{"formula": "the gas-phase ligand exchange SnCl2 + BBr3 → SnBrCl + BBr2Cl", "xc": "transition-state theory with Eckart tunneling on PW6B95-D3(BJ)//ωB97X-D3(BJ)", "remark": "not checked against measurements; overstated, as the saddle lies below the reactants", "log10 of the rate constant in cm³ molecule⁻¹ s⁻¹ (100 °C, high-pressure limit)": -12.9, "log10 of the rate constant in cm³ molecule⁻¹ s⁻¹ (200 °C, high-pressure limit)": -13.4, "log10 of the rate constant in cm³ molecule⁻¹ s⁻¹ (300 °C, high-pressure limit)": -13.6, "log10 of the rate constant in cm³ molecule⁻¹ s⁻¹ (400 °C, high-pressure limit)": -13.8}
{"formula": "the gas-phase abstraction Cu(dmap)2 + OH → Cu(CH3N(CH3)CHCH(CH3)O)(dmap) + H2O", "case": "dmap: 1-dimethylamino-2-propoxide", "xc": "transition-state theory with Eckart tunneling on r2SCAN-D4//ωB97X-D3(BJ)", "remark": "not checked against measurements; spin-contaminated; overstated, as the saddle lies below the reactants", "log10 of the rate constant in cm³ molecule⁻¹ s⁻¹ (100 °C, high-pressure limit)": -9.3, "log10 of the rate constant in cm³ molecule⁻¹ s⁻¹ (200 °C, high-pressure limit)": -9.3, "log10 of the rate constant in cm³ molecule⁻¹ s⁻¹ (300 °C, high-pressure limit)": -9.7, "log10 of the rate constant in cm³ molecule⁻¹ s⁻¹ (400 °C, high-pressure limit)": -10.1}
{"formula": "gas-phase abstraction Rh(acac)3 + CH3 → Rh(CH3C(O)CHC(CH2)O)(acac)2 + CH4", "case": "acac: acetylacetonate", "xc": "transition-state theory with Eckart tunneling on PW6B95-D3(BJ)//ωB97X-D3(BJ)", "remark": "not checked against measurements", "log10 of the rate constant in cm³ molecule⁻¹ s⁻¹ (100 °C, high-pressure limit)": -16.4, "log10 of the rate constant in cm³ molecule⁻¹ s⁻¹ (200 °C, high-pressure limit)": -15.8, "log10 of the rate constant in cm³ molecule⁻¹ s⁻¹ (300 °C, high-pressure limit)": -15.3, "log10 of the rate constant in cm³ molecule⁻¹ s⁻¹ (400 °C, high-pressure limit)": -14.9}
{"formula": "ligand redistribution between SiH2Br2 and SiH4 in the gas phase, giving 2 SiH3Br", "xc": "transition-state theory with Eckart tunneling on PW6B95-D3(BJ)//ωB97X-D3(BJ)", "remark": "not checked against measurements", "log10 of the rate constant in cm³ molecule⁻¹ s⁻¹ (100 °C, high-pressure limit)": -35.5, "log10 of the rate constant in cm³ molecule⁻¹ s⁻¹ (200 °C, high-pressure limit)": -30.7, "log10 of the rate constant in cm³ molecule⁻¹ s⁻¹ (300 °C, high-pressure limit)": -27.5, "log10 of the rate constant in cm³ molecule⁻¹ s⁻¹ (400 °C, high-pressure limit)": -25.2}
{"formula": "homogeneous gas reaction in which Ti(CH3)2Cl2 and Al(CH3)3 swap ligands to yield Ti(CH3)3Cl and Al(CH3)2Cl", "xc": "transition-state theory with Eckart tunneling on PW6B95-D3(BJ)//ωB97X-D3(BJ)", "remark": "not checked against measurements; a lower saddle may exist; overstated, as the saddle lies below the reactants", "log10 of the rate constant in cm³ molecule⁻¹ s⁻¹ (100 °C, high-pressure limit)": -11.7, "log10 of the rate constant in cm³ molecule⁻¹ s⁻¹ (200 °C, high-pressure limit)": -12.1, "log10 of the rate constant in cm³ molecule⁻¹ s⁻¹ (300 °C, high-pressure limit)": -12.6, "log10 of the rate constant in cm³ molecule⁻¹ s⁻¹ (400 °C, high-pressure limit)": -12.9}
{"formula": "homogeneous gas reaction in which RuHCl3 and SiH4 swap ligands to yield RuH2Cl2 and SiH3Cl", "xc": "transition-state theory with Eckart tunneling on PW6B95-D3(BJ)//ωB97X-D3(BJ)", "remark": "not checked against measurements; a ground state's spin is unsure; spin-contaminated; needs a change of spin, so may be far slower; a path in another spin may be far faster", "log10 of the rate constant in cm³ molecule⁻¹ s⁻¹ (100 °C, singlet path, high-pressure limit)": -14.8, "log10 of the rate constant in cm³ molecule⁻¹ s⁻¹ (200 °C, singlet path, high-pressure limit)": -14.5, "log10 of the rate constant in cm³ molecule⁻¹ s⁻¹ (300 °C, singlet path, high-pressure limit)": -14.2, "log10 of the rate constant in cm³ molecule⁻¹ s⁻¹ (400 °C, singlet path, high-pressure limit)": -14.0}
{"formula": "the gas-phase abstraction RhH(CO)4 + O → Rh(CO)4 + OH", "xc": "transition-state theory with Eckart tunneling on r2SCAN-D4//ωB97X-D3(BJ)", "remark": "not checked against measurements; a lower saddle may exist; overstated, as the saddle lies below the reactants", "log10 of the rate constant in cm³ molecule⁻¹ s⁻¹ (100 °C, high-pressure limit)": -9.7, "log10 of the rate constant in cm³ molecule⁻¹ s⁻¹ (200 °C, high-pressure limit)": -9.9, "log10 of the rate constant in cm³ molecule⁻¹ s⁻¹ (300 °C, high-pressure limit)": -10.1, "log10 of the rate constant in cm³ molecule⁻¹ s⁻¹ (400 °C, high-pressure limit)": -10.2}
{"formula": "reaction Ti(CH3CH(CH3)O)4(g) + Si2H6(g) → Ti(CH3CH(CH3)O)3(SiH3)(g) + SiH3OCH(CH3)2(g)", "xc": "transition-state theory with Eckart tunneling on ωB97M-V//ωB97X-D3(BJ)", "remark": "not checked against measurements", "log10 of the rate constant in cm³ molecule⁻¹ s⁻¹ (100 °C, high-pressure limit)": -30.0, "log10 of the rate constant in cm³ molecule⁻¹ s⁻¹ (200 °C, high-pressure limit)": -27.0, "log10 of the rate constant in cm³ molecule⁻¹ s⁻¹ (300 °C, high-pressure limit)": -25.1, "log10 of the rate constant in cm³ molecule⁻¹ s⁻¹ (400 °C, high-pressure limit)": -23.7}
{"formula": "abstraction Al(CH3CH(CH3)O)(CH3)2 + CF3 → Al(CH3C(CH3)O)(CH3)2 + CHF3 in the gas phase", "xc": "transition-state theory with Eckart tunneling on PW6B95-D3(BJ)//ωB97X-D3(BJ)", "log10 of the rate constant in cm³ molecule⁻¹ s⁻¹ (100 °C, high-pressure limit)": -15.6, "log10 of the rate constant in cm³ molecule⁻¹ s⁻¹ (200 °C, high-pressure limit)": -15.5, "log10 of the rate constant in cm³ molecule⁻¹ s⁻¹ (300 °C, high-pressure limit)": -15.4, "log10 of the rate constant in cm³ molecule⁻¹ s⁻¹ (400 °C, high-pressure limit)": -15.3}
{"formula": "gas-phase conversion of SiH3N(CH3)2 to SiH3NHC(CH3)3 via protonolysis by (CH3)3CNH2 with release of HN(CH3)2", "xc": "transition-state theory with Eckart tunneling on ωB97M-V//ωB97X-D3(BJ)", "remark": "this method missed its lab check on rates", "log10 of the rate constant in cm³ molecule⁻¹ s⁻¹ (100 °C, high-pressure limit)": -30.3, "log10 of the rate constant in cm³ molecule⁻¹ s⁻¹ (200 °C, high-pressure limit)": -27.4, "log10 of the rate constant in cm³ molecule⁻¹ s⁻¹ (300 °C, high-pressure limit)": -25.4, "log10 of the rate constant in cm³ molecule⁻¹ s⁻¹ (400 °C, high-pressure limit)": -24.0}
{"formula": "the gas-phase protolysis SiF3OH + H2O → SiF2(OH)2 + HF", "xc": "transition-state theory with Eckart tunneling on CCSD(T)//ωB97X-D3(BJ)", "remark": "the same calculation in ωB97M-V missed its lab check on rates", "log10 of the rate constant in cm³ molecule⁻¹ s⁻¹ (100 °C, high-pressure limit)": -29.0, "log10 of the rate constant in cm³ molecule⁻¹ s⁻¹ (200 °C, high-pressure limit)": -25.9, "log10 of the rate constant in cm³ molecule⁻¹ s⁻¹ (300 °C, high-pressure limit)": -23.8, "log10 of the rate constant in cm³ molecule⁻¹ s⁻¹ (400 °C, high-pressure limit)": -22.3}
{"formula": "the gas-phase oxidative addition Ir(CH2CHCH2)(CO)2 + CH4 → IrH(CH2CHCH2)(CH3)(CO)2", "xc": "transition-state theory with Eckart tunneling on CCSD(T)//ωB97X-D3(BJ)", "remark": "the same calculation in ωB97M-V missed its lab check on rates; may be far slower at low pressure; its basis overbinds saddles with such heavy atoms, so the barrier is probably too low", "log10 of the rate constant in cm³ molecule⁻¹ s⁻¹ (100 °C, high-pressure limit)": -31.1, "log10 of the rate constant in cm³ molecule⁻¹ s⁻¹ (200 °C, high-pressure limit)": -27.3, "log10 of the rate constant in cm³ molecule⁻¹ s⁻¹ (300 °C, high-pressure limit)": -24.7, "log10 of the rate constant in cm³ molecule⁻¹ s⁻¹ (400 °C, high-pressure limit)": -22.9}
{"formula": "gas-phase reaction CoCp(CO)2 + Si(OH)(OSiH3)3 → Co(OH)(CO)2 + Si(OSiH3)3(cyclo[CHCHCHCHCH])", "case": "second reactant: a molecular model of a lone silanol; surface modeled: silica", "xc": "transition-state theory with Eckart tunneling on r2SCAN-D4//ωB97X-D3(BJ)", "remark": "not checked against measurements; another of the model's groups binds in the highest saddle, which may lie too low; needs a change of spin, so may be far slower; another path, which needs no crossing of spins, may set the rate", "log10 of the rate constant in cm³ molecule⁻¹ s⁻¹ (100 °C, triplet path, high-pressure limit)": -45.6, "log10 of the rate constant in cm³ molecule⁻¹ s⁻¹ (200 °C, triplet path, high-pressure limit)": -39.1, "log10 of the rate constant in cm³ molecule⁻¹ s⁻¹ (300 °C, triplet path, high-pressure limit)": -35.2, "log10 of the rate constant in cm³ molecule⁻¹ s⁻¹ (400 °C, triplet path, high-pressure limit)": -32.4}
{"formula": "gas-phase insertion SiH(N(CH3)2)3 + SiCl2 → CH3N(CH3)Si(N(CH3)2)(SiHCl2)N(CH3)CH3", "xc": "transition-state theory with Eckart tunneling on r2SCAN-D4//ωB97X-D3(BJ)", "remark": "the same calculation in ωB97M-V missed its lab check on rates; may be far slower at low pressure", "log10 of the rate constant in cm³ molecule⁻¹ s⁻¹ (100 °C, high-pressure limit)": -16.6, "log10 of the rate constant in cm³ molecule⁻¹ s⁻¹ (200 °C, high-pressure limit)": -16.3, "log10 of the rate constant in cm³ molecule⁻¹ s⁻¹ (300 °C, high-pressure limit)": -16.1, "log10 of the rate constant in cm³ molecule⁻¹ s⁻¹ (400 °C, high-pressure limit)": -16.0}
{"formula": "abstraction SiH3N(CH3)2(g) + O(g) → SiH3N(CH2)(CH3)(g) + OH(g)", "xc": "transition-state theory with Eckart tunneling on CCSD(T)//ωB97X-D3(BJ)", "remark": "this method's rates of abstraction were about tenfold off measurements", "log10 of the rate constant in cm³ molecule⁻¹ s⁻¹ (100 °C, high-pressure limit)": -13.7, "log10 of the rate constant in cm³ molecule⁻¹ s⁻¹ (200 °C, high-pressure limit)": -13.3, "log10 of the rate constant in cm³ molecule⁻¹ s⁻¹ (300 °C, high-pressure limit)": -13.0, "log10 of the rate constant in cm³ molecule⁻¹ s⁻¹ (400 °C, high-pressure limit)": -12.8}
{"formula": "the gas-phase abstraction Pt(CH3)3Cp + NH2 → Pt(CH2)(CH3)2Cp + NH3", "xc": "transition-state theory with Eckart tunneling on PW6B95-D3(BJ)//ωB97X-D3(BJ)", "remark": "not checked against measurements", "log10 of the rate constant in cm³ molecule⁻¹ s⁻¹ (100 °C, high-pressure limit)": -15.3, "log10 of the rate constant in cm³ molecule⁻¹ s⁻¹ (200 °C, high-pressure limit)": -15.0, "log10 of the rate constant in cm³ molecule⁻¹ s⁻¹ (300 °C, high-pressure limit)": -14.7, "log10 of the rate constant in cm³ molecule⁻¹ s⁻¹ (400 °C, high-pressure limit)": -14.5}
{"formula": "gas-phase conversion of PtF6 to Pt(OOH)F5 via protonolysis by H2O2 with release of HF", "xc": "transition-state theory with Eckart tunneling on ωB97M-V//ωB97X-D3(BJ)", "remark": "this method missed its lab check on rates; in ωB97M-V at 300 °C it's limited by collisions, so only an upper bound; overstated, as the saddle lies below the reactants; strong spin-orbit coupling is left out", "log10 of the rate constant in cm³ molecule⁻¹ s⁻¹ (100 °C, high-pressure limit)": -9.4, "log10 of the rate constant in cm³ molecule⁻¹ s⁻¹ (200 °C, high-pressure limit)": -9.3, "log10 of the rate constant in cm³ molecule⁻¹ s⁻¹ (300 °C, high-pressure limit)": -9.3, "log10 of the rate constant in cm³ molecule⁻¹ s⁻¹ (400 °C, high-pressure limit)": -9.3}
{"formula": "gas-phase silylation WH2Cp2 + SiHCl3 → WH(SiCl3)Cp2 + H2", "xc": "transition-state theory with Eckart tunneling on PBE0-D3(BJ)//ωB97X-D3(BJ)", "remark": "not checked against measurements", "log10 of the rate constant in cm³ molecule⁻¹ s⁻¹ (100 °C, high-pressure limit)": -35.2, "log10 of the rate constant in cm³ molecule⁻¹ s⁻¹ (200 °C, high-pressure limit)": -30.8, "log10 of the rate constant in cm³ molecule⁻¹ s⁻¹ (300 °C, high-pressure limit)": -27.8, "log10 of the rate constant in cm³ molecule⁻¹ s⁻¹ (400 °C, high-pressure limit)": -25.7}
{"formula": "gas-phase oxidative addition of CH3CH2I to CoH(PF3)3 to form CoH(C2H5)I(PF3)3", "xc": "transition-state theory with Eckart tunneling on PW6B95-D3(BJ)//ωB97X-D3(BJ)", "remark": "the same calculation in ωB97M-V missed its lab check on rates; may be far slower at low pressure; backside and radical paths weren't searched", "log10 of the rate constant in cm³ molecule⁻¹ s⁻¹ (100 °C, high-pressure limit)": -21.1, "log10 of the rate constant in cm³ molecule⁻¹ s⁻¹ (200 °C, high-pressure limit)": -20.0, "log10 of the rate constant in cm³ molecule⁻¹ s⁻¹ (300 °C, high-pressure limit)": -19.2, "log10 of the rate constant in cm³ molecule⁻¹ s⁻¹ (400 °C, high-pressure limit)": -18.7}
{"formula": "gas-phase proton-transfer ligand exchange between CrO2Cl2 and CH3CH(CH3)OH forming CrO2(CH3CH(CH3)O)Cl + HCl", "xc": "transition-state theory with Eckart tunneling on r2SCAN-D4//ωB97X-D3(BJ)", "remark": "the same calculation in ωB97M-V missed its lab check on rates", "log10 of the rate constant in cm³ molecule⁻¹ s⁻¹ (100 °C, high-pressure limit)": -20.0, "log10 of the rate constant in cm³ molecule⁻¹ s⁻¹ (200 °C, high-pressure limit)": -19.1, "log10 of the rate constant in cm³ molecule⁻¹ s⁻¹ (300 °C, high-pressure limit)": -18.5, "log10 of the rate constant in cm³ molecule⁻¹ s⁻¹ (400 °C, high-pressure limit)": -18.0}
{"formula": "gas-phase oxidative addition Mo(EtCp)2 + CH3CH2I → Mo(C2H5)(EtCp)2I", "xc": "transition-state theory with Eckart tunneling on PW6B95-D3(BJ)//ωB97X-D3(BJ)", "remark": "the same calculation in ωB97M-V missed its lab check on rates; needs a change of spin, so may be far slower; may be far slower at low pressure; a path in another spin may be far faster; backside and radical paths weren't searched", "log10 of the rate constant in cm³ molecule⁻¹ s⁻¹ (100 °C, singlet path, high-pressure limit)": -22.7, "log10 of the rate constant in cm³ molecule⁻¹ s⁻¹ (200 °C, singlet path, high-pressure limit)": -21.5, "log10 of the rate constant in cm³ molecule⁻¹ s⁻¹ (300 °C, singlet path, high-pressure limit)": -20.7, "log10 of the rate constant in cm³ molecule⁻¹ s⁻¹ (400 °C, singlet path, high-pressure limit)": -20.1}
{"formula": "the gas-phase ligand exchange InCl3 + SiH(CH3)3 → InHCl2 + SiCl(CH3)3", "xc": "transition-state theory with Eckart tunneling on CCSD(T)//ωB97X-D3(BJ)", "remark": "not checked against measurements; its basis overbinds saddles with such heavy atoms, so the barrier is probably too low", "log10 of the rate constant in cm³ molecule⁻¹ s⁻¹ (100 °C, high-pressure limit)": -21.8, "log10 of the rate constant in cm³ molecule⁻¹ s⁻¹ (200 °C, high-pressure limit)": -20.3, "log10 of the rate constant in cm³ molecule⁻¹ s⁻¹ (300 °C, high-pressure limit)": -19.3, "log10 of the rate constant in cm³ molecule⁻¹ s⁻¹ (400 °C, high-pressure limit)": -18.5}
{"formula": "gas-phase protolysis TiCp(OH)Cl2 + H2O → TiCp(OH)2Cl + HCl", "xc": "transition-state theory with Eckart tunneling on PW6B95-D3(BJ)//ωB97X-D3(BJ)", "remark": "the same calculation in ωB97M-V missed its lab check on rates", "log10 of the rate constant in cm³ molecule⁻¹ s⁻¹ (100 °C, high-pressure limit)": -19.5, "log10 of the rate constant in cm³ molecule⁻¹ s⁻¹ (200 °C, high-pressure limit)": -18.4, "log10 of the rate constant in cm³ molecule⁻¹ s⁻¹ (300 °C, high-pressure limit)": -17.7, "log10 of the rate constant in cm³ molecule⁻¹ s⁻¹ (400 °C, high-pressure limit)": -17.2}
{"formula": "gas-phase oxidative addition of HBr to RhCl(CO) to form RhHBrCl(CO)", "xc": "transition-state theory with Eckart tunneling on r2SCAN-D4//ωB97X-D3(BJ)", "remark": "the same calculation in ωB97M-V missed its lab check on rates; needs a change of spin, so may be far slower; may be far slower at low pressure; a path in another spin may be far faster", "log10 of the rate constant in cm³ molecule⁻¹ s⁻¹ (100 °C, triplet path, high-pressure limit)": -9.6, "log10 of the rate constant in cm³ molecule⁻¹ s⁻¹ (200 °C, triplet path, high-pressure limit)": -9.6, "log10 of the rate constant in cm³ molecule⁻¹ s⁻¹ (300 °C, triplet path, high-pressure limit)": -9.7, "log10 of the rate constant in cm³ molecule⁻¹ s⁻¹ (400 °C, triplet path, high-pressure limit)": -9.9}
{"formula": "abstraction reaction of Al(CH3CH(CH3)O)(CH3)2 with F in the gas phase, yielding Al(CH3C(CH3)O)(CH3)2 and HF", "xc": "transition-state theory with Eckart tunneling on PW6B95-D3(BJ)//ωB97X-D3(BJ)", "remark": "in ωB97M-V at 300 °C it's limited by collisions, so only an upper bound; overstated, as the saddle lies below the reactants; the pair may be trapped as a complex", "log10 of the rate constant in cm³ molecule⁻¹ s⁻¹ (100 °C, high-pressure limit)": -9.3, "log10 of the rate constant in cm³ molecule⁻¹ s⁻¹ (200 °C, high-pressure limit)": -9.2, "log10 of the rate constant in cm³ molecule⁻¹ s⁻¹ (300 °C, high-pressure limit)": -9.2, "log10 of the rate constant in cm³ molecule⁻¹ s⁻¹ (400 °C, high-pressure limit)": -9.1}
{"formula": "the gas-phase protolysis TiBr2I2 + HI → TiBrI3 + HBr", "xc": "transition-state theory with Eckart tunneling on CCSD(T)//ωB97X-D3(BJ)", "remark": "the same calculation in ωB97M-V missed its lab check on rates; its basis overbinds saddles with such heavy atoms, so the barrier is probably too low", "log10 of the rate constant in cm³ molecule⁻¹ s⁻¹ (100 °C, high-pressure limit)": -22.2, "log10 of the rate constant in cm³ molecule⁻¹ s⁻¹ (200 °C, high-pressure limit)": -20.2, "log10 of the rate constant in cm³ molecule⁻¹ s⁻¹ (300 °C, high-pressure limit)": -18.9, "log10 of the rate constant in cm³ molecule⁻¹ s⁻¹ (400 °C, high-pressure limit)": -18.0}
{"formula": "homogeneous gas-phase ligand metathesis MoF5 + SiH3N(CH3)2 → Mo(N(CH3)2)F4 + SiH3F", "xc": "transition-state theory with Eckart tunneling on PW6B95-D3(BJ)//ωB97X-D3(BJ) (ωB97X-V for some structures)", "remark": "not checked against measurements; overstated, as the saddle lies below the reactants", "log10 of the rate constant in cm³ molecule⁻¹ s⁻¹ (100 °C, high-pressure limit)": -9.6, "log10 of the rate constant in cm³ molecule⁻¹ s⁻¹ (200 °C, high-pressure limit)": -10.2, "log10 of the rate constant in cm³ molecule⁻¹ s⁻¹ (300 °C, high-pressure limit)": -11.1, "log10 of the rate constant in cm³ molecule⁻¹ s⁻¹ (400 °C, high-pressure limit)": -11.8}
{"formula": "gas-phase protolysis Ti(N(CH3)2)2Cl2 + CH3OH → Ti(N(CH3)2)(CH3O)Cl2 + HN(CH3)2", "xc": "transition-state theory with Eckart tunneling on PW6B95-D3(BJ)//ωB97X-D3(BJ)", "remark": "the same calculation in ωB97M-V missed its lab check on rates; overstated, as the saddle lies below the reactants", "log10 of the rate constant in cm³ molecule⁻¹ s⁻¹ (100 °C, high-pressure limit)": -15.8, "log10 of the rate constant in cm³ molecule⁻¹ s⁻¹ (200 °C, high-pressure limit)": -15.7, "log10 of the rate constant in cm³ molecule⁻¹ s⁻¹ (300 °C, high-pressure limit)": -15.6, "log10 of the rate constant in cm³ molecule⁻¹ s⁻¹ (400 °C, high-pressure limit)": -15.4}
{"formula": "gas-phase conversion of TaFI4 to TaF2I3 via protonolysis by HF with release of HI", "xc": "transition-state theory with Eckart tunneling on r2SCAN-D4//ωB97X-D3(BJ)", "remark": "the same calculation in ωB97M-V missed its lab check on rates", "log10 of the rate constant in cm³ molecule⁻¹ s⁻¹ (100 °C, high-pressure limit)": -11.8, "log10 of the rate constant in cm³ molecule⁻¹ s⁻¹ (200 °C, high-pressure limit)": -12.0, "log10 of the rate constant in cm³ molecule⁻¹ s⁻¹ (300 °C, high-pressure limit)": -12.2, "log10 of the rate constant in cm³ molecule⁻¹ s⁻¹ (400 °C, high-pressure limit)": -12.2}
{"formula": "gas-phase addition Mo((CH3)3CN)2Cl2 + H2O → Mo((CH3)3CNH)((CH3)3CN)(OH)Cl2", "xc": "transition-state theory with Eckart tunneling on r2SCAN-D4//ωB97X-D3(BJ)", "remark": "not checked against measurements; may be far slower at low pressure", "log10 of the rate constant in cm³ molecule⁻¹ s⁻¹ (100 °C, high-pressure limit)": -18.9, "log10 of the rate constant in cm³ molecule⁻¹ s⁻¹ (200 °C, high-pressure limit)": -18.0, "log10 of the rate constant in cm³ molecule⁻¹ s⁻¹ (300 °C, high-pressure limit)": -17.3, "log10 of the rate constant in cm³ molecule⁻¹ s⁻¹ (400 °C, high-pressure limit)": -16.8}
{"formula": "gas-phase abstraction Sc(Me-amd)3 + CH3 → Sc(CH3NC(CH3)NCH2)(Me-amd)2 + CH4", "case": "Me-amd: N,N'-dimethylacetamidinate", "xc": "transition-state theory with Eckart tunneling on PBE0-D3(BJ)//ωB97X-D3(BJ)", "remark": "not checked against measurements", "log10 of the rate constant in cm³ molecule⁻¹ s⁻¹ (100 °C, high-pressure limit)": -14.5, "log10 of the rate constant in cm³ molecule⁻¹ s⁻¹ (200 °C, high-pressure limit)": -14.3, "log10 of the rate constant in cm³ molecule⁻¹ s⁻¹ (300 °C, high-pressure limit)": -14.0, "log10 of the rate constant in cm³ molecule⁻¹ s⁻¹ (400 °C, high-pressure limit)": -13.9}
{"formula": "gas-phase conversion of IrCl(CO)3 to Ir(OOH)(CO)3 via protonolysis by H2O2 with release of HCl", "xc": "transition-state theory with Eckart tunneling on PBE0-D3(BJ)//ωB97X-D3(BJ)", "remark": "the same calculation in ωB97M-V missed its lab check on rates", "log10 of the rate constant in cm³ molecule⁻¹ s⁻¹ (100 °C, high-pressure limit)": -23.2, "log10 of the rate constant in cm³ molecule⁻¹ s⁻¹ (200 °C, high-pressure limit)": -21.5, "log10 of the rate constant in cm³ molecule⁻¹ s⁻¹ (300 °C, high-pressure limit)": -20.3, "log10 of the rate constant in cm³ molecule⁻¹ s⁻¹ (400 °C, high-pressure limit)": -19.4}